compound & system & method & remark & result \\
\hline
CO2 adsorbed on Al/Co-terminated CoAl(110) precovered with 6.6 CO per nm² & 0.91 nm² cell & rev-vdW-DF2 & the layer rearranges into a higher form than its reference, and a lower one may exist & net Bader charge of the adsorbate -1.48 e; work function shift upon adsorption 0.29 eV; highest-frequency harmonic mode of the adsorbate 1247 cm⁻¹ \\
(CH$_{3}$)$_{3}$CNH$_{2}$ on PF$_{3}$/Rh(111) at a precoverage of 3.0 PF$_{3}$/nm² & A = 1.01 nm² & rev-vdW-DF2 & - & net Bader charge of the adsorbate 0.24 e; work function shift upon adsorption -0.89 eV; highest-frequency harmonic mode of the adsorbate 3335 cm⁻¹ \\
CHCHCHCHCO on the (111) surface of platinum & - & rev-vdW-DF2 & - & net Bader charge of the adsorbate -0.09 e; adsorption-induced work function shift Δφ for a surface area of 1.29 nm² per adsorbate -0.50 eV; highest-frequency harmonic mode of the adsorbate 2985 cm⁻¹ \\
Al(C2H5)3 adsorbed on Al-terminated γ-TiAl(110) precovered with 6.6 C2H5 per nm² & A = 1.37 nm² & rev-vdW-DF2 & the surface itself rearranges; an adsorbed state may be short-lived; may include a further rebuilding of the surface & net Bader charge of the adsorbate 0.00 e; work function shift upon adsorption 0.14 eV; highest-frequency harmonic mode of the adsorbate 2989 cm⁻¹ \\
BMe3 adsorbed on Si(111), with one H on each top Si atom & coverage 0.87 per nm², intact & r2SCAN+rVV10 & - & net Bader charge of the adsorbate -0.02 e; ΔE$_{vac}$ on adsorption -0.04 eV \\
AlH(CH$_{3}$)$_{2}$* on Al/Sc-terminated Al$_{3}$Sc(111) precovered with 5.2 I*/nm² & A = 1.16 nm² & rev-vdW-DF2 & an adsorbed state may be short-lived & net Bader charge of the adsorbate -0.07 e; work function shift upon adsorption -0.06 eV; highest-frequency harmonic mode of the adsorbate 3032 cm⁻¹ \\
Ni(Me-amd) adsorbed on Ni/Si-terminated NiSi(010) (axes b < a < c) & Me-amd: N,N'-dimethylacetamidinate & rev-vdW-DF2 & - & net Bader charge of the adsorbate -0.86 e; adsorption-induced work function shift Δφ for a surface area of 1.16 nm² per adsorbate -1.34 eV; highest-frequency harmonic mode of the adsorbate 3062 cm⁻¹ \\
adsorbed Al(CH$_{3}$)$_{2}$Cl on the aluminum-terminated (110) surface of Al$_{3}$Ti already bearing 3.6 CH$_{3}$CH(CH$_{3}$)O per square nanometer & A = 1.4 nm² & rev-vdW-DF2 & the layer rearranges into a higher form than its reference, and a lower one may exist; an adsorbed state may be short-lived & net Bader charge of the adsorbate -0.05 e; work function shift upon adsorption 0.42 eV; highest-frequency harmonic mode of the adsorbate 3001 cm⁻¹ \\
cyclo[CH2CH2CH2CH2CH] adsorbed on Al-terminated Ni2Al3(10-11) & - & rev-vdW-DF2 & - & net Bader charge of the adsorbate -0.79 e; adsorption-induced work function shift Δφ for a surface area of 1.21 nm² per adsorbate -0.21 eV; highest-frequency harmonic mode of the adsorbate 2992 cm⁻¹ \\
ZnEt2 adsorbed on fluorinated α-Al2O3(0001), with 5.1 terminal F and 5.1 bridging F per nm² & not dissociated, surface concentration 0.73E14 cm-2 & r2SCAN+rVV10 & at best metastable, as a reacted form is lower in r2SCAN+rVV10; a bond of the surface opens & net Bader charge of the adsorbate 0.13 e; ΔE$_{vac}$ on adsorption -1.46 eV \\
ZrCl$_{4}$/WC(0001) (W-terminated, clean) & not dissociated, surface concentration 1.14E14 cm-2 & r2SCAN+rVV10 & partly dissociated, with a bond stretched by over 18%; at best metastable, as a reacted form is lower in r2SCAN+rVV10 & net Bader charge of the adsorbate -0.77 e; Δφ upon adsorption -0.35 eV \\
CH$_{2}$OH_ad on the iridium (211) facet already bearing Cp ligands at a surface density of 1.6 nm⁻² & A = 1.82 nm² & rev-vdW-DF2 & - & net Bader charge of the adsorbate -0.12 e; work function shift upon adsorption -0.11 eV; highest-frequency harmonic mode of the adsorbate 3333 cm⁻¹ \\
H2O adsorbed on Mo(110) precovered with 1.1 PhMe per nm² & A = 1.75 nm² & rev-vdW-DF2 & - & net Bader charge of the adsorbate -0.05 e; work function shift upon adsorption -0.15 eV; highest-frequency harmonic mode of the adsorbate 3540 cm⁻¹ \\
Ni(CH2CHCH2) adsorbed on Si-terminated NiSi2(111) precovered with 15.6 Ni per nm² & 1.15 nm² cell & rev-vdW-DF2 & - & net Bader charge of the adsorbate -0.05 e; work function shift upon adsorption -0.38 eV; highest-frequency harmonic mode of the adsorbate 3110 cm⁻¹ \\
CHCHCHCHCH surface species on a NiAl(100) slab with aluminum termination & - & rev-vdW-DF2 & - & net Bader charge of the adsorbate -3.48 e; adsorption-induced work function shift Δφ for a surface area of 1.0 nm² per adsorbate -0.16 eV; highest-frequency harmonic mode of the adsorbate 2969 cm⁻¹ \\
atomic Cl adsorbed on Co/Si-terminated CoSi(100) precovered with 1.9 (EtCp) per nm² & A = 1.56 nm² & rev-vdW-DF2 & - & net Bader charge of the adsorbate -0.58 e; work function shift upon adsorption 0.27 eV; highest-frequency harmonic mode of the adsorbate 250 cm⁻¹ \\
Si$_{2}$H$_{6}$ on acac-precovered Ru(0001) (2.5 acac/nm²) & 1.59 nm² cell, acac: acetylacetonate & rev-vdW-DF2 & an adsorbate has partly split; an adsorbed state may be short-lived; it may split as it lands & net Bader charge of the adsorbate 0.37 e; work function shift upon adsorption -0.32 eV \\
AlEt3 adsorbed on fluorinated anatase TiO2(101), with 5.2 terminal F and 5.2 bridging F per nm² & not dissociated, surface concentration 0.86E14 cm-2 & r2SCAN+rVV10 & the gap nearly closes, so it's sensitive to the cell and method; at best metastable, as a reacted form is lower in r2SCAN+rVV10 & net Bader charge of the adsorbate 0.98 e; ΔE$_{vac}$ on adsorption -1.72 eV; absolute value of the Hirshfeld magnetic moment on the adsorbate 0.98 μB \\
cyclo[CCCHCHCHCH] adsorbed on Si-terminated Mo5Si3(110) & - & rev-vdW-DF2 & - & net Bader charge of the adsorbate -1.40 e; adsorption-induced work function shift Δφ for a surface area of 1.01 nm² per adsorbate -0.66 eV; highest-frequency harmonic mode of the adsorbate 3096 cm⁻¹ \\
CH2CNCH adsorbed on Co/Si-terminated CoSi2(110) & - & rev-vdW-DF2 & - & net Bader charge of the adsorbate -2.12 e; adsorption-induced work function shift Δφ for a surface area of 1.21 nm² per adsorbate -0.30 eV; highest-frequency harmonic mode of the adsorbate 3092 cm⁻¹ \\
PCH$_{3}$ on Al/Cu-terminated θ-CuAl$_{2}$(101) & - & rev-vdW-DF2 & - & net Bader charge of the adsorbate -1.04 e; adsorption-induced work function shift Δφ for a surface area of 1.41 nm² per adsorbate -0.31 eV; highest-frequency harmonic mode of the adsorbate 3042 cm⁻¹ \\
B$_{2}$H$_{6}$ on an isolated monolayer of WSe$_{2}$ & not dissociated, surface concentration 0.66E14 cm-2 & r2SCAN+rVV10 & - & net Bader charge of the adsorbate -0.02 e; ΔE$_{vac}$ on adsorption 0.00 eV \\
H adatom on Si-terminated tetragonal WSi$_{2}$(112) at an initial O coverage of 12.1 nm⁻² & A = 1.24 nm² & rev-vdW-DF2 & the surface itself rearranges; the layer rearranges into a higher form than its reference, and a lower one may exist; may include a further rebuilding of the surface & net Bader charge of the adsorbate -0.28 e; work function shift upon adsorption 0.03 eV; highest-frequency harmonic mode of the adsorbate 1754 cm⁻¹ \\
Si3H8 adsorbed on Si-terminated tetragonal MoSi2(112) precovered with 6.5 Br per nm² & 1.24 nm² cell & rev-vdW-DF2 & the surface itself rearranges; the layer has a lower arrangement that the search missed & net Bader charge of the adsorbate 0.00 e; work function shift upon adsorption 0.01 eV; highest-frequency harmonic mode of the adsorbate 2159 cm⁻¹ \\
SiMe3(NMe2) adsorbed on bare tetragonal W2N(001), of the β-Mo2N type & not dissociated, surface concentration 0.68E14 cm-2 & r2SCAN+rVV10 & the surface is metastable, as it has a lower form; at best metastable, as a reacted form is lower in r2SCAN+rVV10 & net Bader charge of the adsorbate -0.07 e; Δφ upon adsorption -0.98 eV \\
TaCl5 adsorbed on Al-terminated Al3Ta(110) precovered with 5.0 C2H5 per nm² & 1.4 nm² cell & rev-vdW-DF2 & - & net Bader charge of the adsorbate -0.07 e; work function shift upon adsorption 0.20 eV; highest-frequency harmonic mode of the adsorbate 399 cm⁻¹ \\
SiH(NMe2)3 adsorbed on bare InP(110) & not dissociated, surface concentration 0.68E14 cm-2 & r2SCAN+rVV10 & - & net Bader charge of the adsorbate 0.09 e; ΔE$_{vac}$ on adsorption -1.34 eV \\
Al(C2H5)3 adsorbed on Al-terminated RuAl(100) precovered with 11.2 F per nm² & 1.07 nm² cell & rev-vdW-DF2 & the layer rearranges into a higher form than its reference, and a lower one may exist; it may split as it lands & net Bader charge of the adsorbate 0.22 e; work function shift upon adsorption -0.81 eV; highest-frequency harmonic mode of the adsorbate 3054 cm⁻¹ \\
H adatom on Si-terminated IrSi(011) (b < a < c setting) with 12.7 H nm⁻² preadsorbed & A = 1.57 nm² & rev-vdW-DF2 & - & net Bader charge of the adsorbate -0.07 e; work function shift upon adsorption -0.02 eV; highest-frequency harmonic mode of the adsorbate 2114 cm⁻¹ \\
PH$_{2}$ adsorbed on Al/Cu-terminated η2-CuAl(001) (axes b < c < a) & - & rev-vdW-DF2 & - & net Bader charge of the adsorbate -0.79 e; adsorption-induced work function shift Δφ for a surface area of 1.23 nm² per adsorbate -0.09 eV; highest-frequency harmonic mode of the adsorbate 2293 cm⁻¹ \\
SiH$_{3}$Cl adsorbed on Si-terminated Mo$_{3}$Si(110) precovered with 8.9 Cl per nm² & A = 1.35 nm² & rev-vdW-DF2 & - & net Bader charge of the adsorbate 0.01 e; work function shift upon adsorption -0.05 eV; highest-frequency harmonic mode of the adsorbate 2199 cm⁻¹ \\
GaMe3 adsorbed on GaN(10-10), with one NH2 on each top Ga and one H on each top N & not dissociated, surface concentration 1.01E14 cm-2 & r2SCAN+rVV10 & - & net Bader charge of the adsorbate -0.11 e; ΔE$_{vac}$ on adsorption 0.87 eV \\